DFT results

formula; space group; functional; remark; formation enthalpy [eV atom⁻¹]
Y2ZnCo3; R-3m; r2SCAN meta-GGA; doubtful: it relaxed to a cell whose proportions differ from the given one's by over 8%; -0.18